DFT results

[r2SCAN] Ca3Al6N8 (Pbam): formation energy = -1.4 eV/atom
[r2SCAN] rhombohedral CaScC (R3m): formation energy = -0.2 eV/atom
[HSEsol] orthorhombic BaY2S4 (Pnma): formation energy = -2.4 eV/atom
[PBEsol] Cs2Bi2V2WO12 (C2/c): formation energy = -2.1 eV/atom
[r2SCAN] Mn2Si13C11N4 (Cmc21): formation energy = -0.5 eV/atom
[r2SCAN+rVV10] Hg2CdZnSe4 (P-42m): formation energy = -0.5 eV/atom
[r2SCAN+rVV10] cubic TmTe (Fm-3m): formation energy = -1.4 eV/atom
[r2SCAN] Bi2InO6 (P42/mnm): formation energy = -1.2 eV/atom
[r2SCAN+rVV10] rhombohedral Ge2TeSe (R3m): formation energy = -0.1 eV/atom
[r2SCAN] ScBr3 (R-3c): formation energy = -1.9 eV/atom; vs experiment: ScBr3 (R-3): formation enthalpy = -742.7 kJ/mol, or -1.924 eV/atom (298.15 K)
[r2SCAN] tetragonal Ba2TaO4 (I4/mmm): formation energy = -3.1 eV/atom
[r2SCAN+rVV10] hexagonal In3Ta2O6 (P6_3/mcm): formation energy = -2.2 eV/atom
[r2SCAN+rVV10] Zn2Ga10SiAs2Te13 (P1): formation energy = -0.4 eV/atom
[r2SCAN+rVV10] CdBe2Te3 (Cc): formation energy = -0.5 eV/atom
[r2SCAN] NiAs-type IrSb: formation energy = -0.2 eV/atom
[HSE06+D3] tetragonal In3GaSb4 (I-42m): formation energy = -0.1 eV/atom
[r2SCAN] LiCa3Ni4H12 (Im-3m): formation energy = -0.5 eV/atom
[r2SCAN] orthorhombic CoNi2Ga2Ge (Cmcm): formation energy = -0.3 eV/atom
[r2SCAN] monoclinic Cu2SiS3 (Cc): formation energy = -0.6 eV/atom
[r2SCAN] SiTe2 (Ibam): formation energy = -0.1 eV/atom
[r2SCAN] trigonal YSiS (P31m): formation energy = -1.5 eV/atom
[r2SCAN+rVV10] orthorhombic RbXeF5 (Pnma): formation energy = -1.5 eV/atom
[HSE06] Te2O5 (P21): formation energy = -0.9 eV/atom
[r2SCAN+rVV10] RbErMgCl6 (P312): formation energy = -2.5 eV/atom